Calculated properties

When Ca2Au5Ge3 (space group Ibam) is calculated with r²SCAN, the resistivity × MFP, worst axis is 29.8 ×10⁻¹⁶ Ω m². We ran r²SCAN on LaPtCuSn2 (space group P21/m) and found that its resistivity × MFP, worst axis is 24.2 ×10⁻¹⁶ Ω m². When AlTiN2 (space group P4/mmm) is calculated with r²SCAN, the resistivity × MFP, worst axis is 10.4 ×10⁻¹⁶ Ω m². When LaPt3Ge (space group I4mm) is calculated with r²SCAN, the resistivity × MFP, worst axis is 20.3 ×10⁻¹⁶ Ω m².